Calculated properties

orthorhombic ordered Sn0.5Si3.5Ge3C (Imm2), neutral O at an interstitial site, 32 atoms/cell by GFN1-xTB (tight binding) => density of states within about 0.4 eV of the Fermi level 0.199 states/eV per atom
(1 0 0) orthorhombic FeCo5Ni12 surface (Cmmm), 10.4-Å-thick slab by HSE12 (remark: doubtful: the run may have ended in a false, metastable or unconverged electronic or spin state) => density of states within about 0.2 eV of the Fermi level 0.151 states/eV per atom, spin polarisation near the Fermi level 38.53 %, largest spin moment on one atom 3.510 μB
ZrSnO4 (I-4m2) by HISS+SOC => computed band gap 5.94 eV
(1 0 0) tetragonal TaWN surface (P4/nmm), 7.7-Å-thick slab by DFT-PBEsol => surface energy 3.69 J/m²
(0001) hexagonal IrAl3 surface (P63/mmc), 11.6-Å-thick slab by DFT (LDA) => work function 3.80 eV
tetragonal Sr3Hf3HO8 (I4/mcm), middle pair by MACE-MPA-0 (machine-learned potential) (remark: doubtful: the cell's symmetry or starting geometry may have kept it from a lower structure) => interaction energy of the pair (negative for attraction) 1.140 eV
(11-20) rhombohedral ZnInPS surface (R3m), 16.0-Å-thick slab by HISS => electron affinity 3.62 eV
NbNi2Al3 (P4/mmm) by hybrid DFT (HSE06) => density of states within about 0.4 eV of the Fermi level 0.268 states/eV per atom
Sc2In2S (R-3m), (11-20) surface, 7.0 Å film by DFT (r2SCAN) => surface energy 0.90 J/m²
(10-11) trigonal Pd7Ag2 surface (P-31m), 10.6-Å-thick slab by EV93 => work function 4.14 eV
B2 RuAl (Pm-3m) by LAK => refractive index at 193 nm 2.338, extinction coefficient at 193 nm 0.925
(11-20) hexagonal SrPtSb surface (P-6m2), 9.0-Å-thick slab by rev-vdW-DF2 (remark: doubtful: it includes the strain energy of another functional's geometry) => surface energy 0.92 J/m²
Sc3PtGa2Al3 (P-62m) by DFT (r2SCAN) => density of states within about 0.4 eV of the Fermi level 0.254 states/eV per atom
tetragonal CsAgBr2Cl (I4/mmm), neutral Br antisite on the Cl site, pure-element reservoirs, 30-atom supercell by SevenNet-l3i5 (machine-learned potential) => defect formation energy 0.20 eV
monoclinic Rb4K2Fe2O5 (Cm), neutral O vacancy (site 3 of 3), pure-element reservoirs, 26-atom supercell by DFT (r2SCAN) (remark: doubtful) => defect formation energy 5.13 eV
(0 1 0) orthorhombic Be2CdSe3 surface (Fdd2), 5.8-Å-thick slab by hybrid DFT (HSE06) => electron affinity 3.04 eV
tetragonal Ti5Nb2Au (I4/mmm) by hybrid DFT (HSE06) => density of states within about 0.4 eV of the Fermi level 0.997 states/eV per atom
Pd2NiSb6 (P-31m), (10-10) surface, 17.2 Å film by DFT (r2SCAN) => work function 4.67 eV
KCuTe, (11-20) film, about 11 Å thick (on the ordered crystal's own axes), with Cs for the outermost K by DFT (r2SCAN) => electron affinity 1.73 eV
rhombohedral PtPdGe4 (R-3m), neutral Ge antisite on the Pd site, pure-element reservoirs, 24-atom supercell by DFT-PBEsol => defect formation energy 1.67 eV
Cs3ReO4 (Imm2), Se substituting for O (5-fold site), 1 in 16 by hybrid DFT (HSE06) => computed widest gap near the Fermi level 2.336 eV, computed gap between filled and empty levels 2.336 eV
tetragonal MgY5Sc4 (P4/mmm), neutral native Mg interstitial, 40 atoms/cell by DFT-PBEsol => density of states within about 0.4 eV of the Fermi level 1.439 states/eV per atom
trigonal La3Rh2CuIn3 (P31m) by hybrid DFT (HSE06) => density of states within about 0.4 eV of the Fermi level 0.529 states/eV per atom
tetragonal Nb2Cu (P4/nmm) by DFT-PBEsol => density of states within about 0.2 eV of the Fermi level 0.766 states/eV per atom
thortveitite-type In2Ge2O7 (C2/m), Fe substituting for In, 1 in 8 by r²SCAN+rVV10 => net spin moment of the cell 5 μB, largest spin moment on one atom 4.067 μB
cubic Ca4Rh3H12 (Im-3m), F substitutional on H (1-fold site), substitution level 1/24 by DFT-PBEsol => substitution energy -3.31 eV
trigonal BaSrPt (P3m1) by r²SCAN-L (remark: doubtful) => mean Fermi velocity 3.949 10⁵ m/s
tetragonal ordered ZrSe0.25S0.75 (I4mm) by SOGGA => energy of formation -1.53 eV per atom
hexagonal Co3Pd (P-6m2) by EAM (force field) => volume 12.2 Å³ per atom
hexagonal Fe6Al2B (P-62m), neutral B antisite on the Al site, pure-element reservoirs, 27-atom supercell by DFT-PBEsol => defect formation energy 0.52 eV
(0 1 0) orthorhombic CaRh2B2 surface (Fddd), 6.9-Å-thick slab by rMS-RPBEl => density of states within about 0.2 eV of the Fermi level 0.384 states/eV per atom
UFeSi (Pnma), Co substituting for Fe, 1 in 8 by DFT-PBEsol => lattice constant a 7.193 Å, lattice constant b 3.877 Å, lattice constant c 6.362 Å, mean distance from the doped site to its 4 nearest neighbours 2.328 Å, change in volume per atom 0.142 %